First-principles data

Calculations on B2Sb3N4P (I-4m2) with DFT (PBEsol) yield a volume per atom of 13.5 A^3/atom.
With DFT (r2SCAN), we obtain for Pb5S2SeTe2 (C2/m) a theoretical direct gap Eg,dir of 0.838 eV.
With WC, we obtain for ordered Zn0.25Cd0.75Te (Pm-3m, No. 221) an electronic density of states near the Fermi level (within about 0.2 eV) of 0.582 states/eV per atom.
With HISS+SOC, we obtain for ordered CdHf0.5Zr0.5N2 (P2/m, No. 10) a compression modulus of 206 GPa.
With r²SCAN+D3(BJ), we obtain for MgPSe3 (R-3) a me* of 0.62 m₀.
With AM05+U, we obtain for FeMoF6 (R-3) (on the lattice of CuMoF6) a magnetic moment of 0.85 μ_B/atom.
With r²SCAN-L, we obtain for Pt2Ni3Sn4 (P3m1) an electronic density of states near the Fermi level (within about 0.2 eV) of 0.470 states/eV per atom.
With r²SCAN+SOC, we obtain for UIrGa5 (P4/mmm) (+1.5% uniaxial strain along [100]) an electronic density of states near the Fermi level (within about 0.2 eV) of 0.539 states/eV per atom.
Calculations on Mo2NbSnS8 (Amm2, No. 38) (-2.4% axial strain in the [001] direction) with rVV10 yield an electronic density of states near the Fermi level (within about 0.4 eV) of 0.448 states/eV per atom, a strain energy of 3.285 meV per atom and a uniaxial stress (tension positive) of -2.122 GPa.
Calculations on YbPt5 (Cm, No. 8) (-1% isotropic strain within the (001) plane) with hybrid DFT (HSE06) yield an electronic density of states near the Fermi level (within about 0.2 eV) of 0.811 states/eV per atom.
With MACE-MPA-0 (machine-learned potential), we obtain for Li8TiSnO8 (Amm2, No. 38) a formation energy per atom of -2.24 eV/atom.
Calculations on ordered GaSb0.5As0.5 (Pmn21, No. 31) with MACE-MPA-0 (machine-learned potential) yield a volume per atom of 28.7 A^3/atom.
Calculations on MnAlB (Cmmm, No. 65) with DFT (PBEsol) yield a formation energy per atom of -0.43 eV/atom.
With DFT (PBEsol), we obtain for BaAl2Hf2O8 (P-3, No. 147) a theoretical energy band gap of 4.16 eV.
With DFT (r2SCAN), we obtain for Ce2Rh3Al (R-3m) (remark: doubtful: a missing or small moment may come from starting with too little spin, or none) a shear modulus (VRH average) of 41.23 GPa, a VRH Young's modulus of 112.6 GPa, an elastic constant C11 of 227.9 GPa, an elastic constant C12 of 64.45 GPa, an elastic constant C13 of 104.0 GPa and an elastic constant C33 of 264.0 GPa.
With SevenNet-l3i5 (machine-learned potential), we obtain for LaSb2O4Cl (P4/mmm, No. 123) a formation energy per atom of -1.98 eV/atom.